DFT results

Crystal  System  Theory  Remark  Isotropic ⁶⁹Ga hyperfine coupling a [MHz]  Axial ⁶⁹Ga hyperfine coupling b (A∥ = a + 2b) [MHz]
hexagonal gallium nitride  Fe in an interstitial position (Fe_i), charge +3, spin 5/2, about C3v symmetry, nucleus: Ga with 4 N at 1.93 to 2.05 Å, 3.99 Å from the atom with the most spin, mean of 3 alike  DD-PBE0 on HSE06 geometries  the isotropic part lacks core polarization  10.4  2.00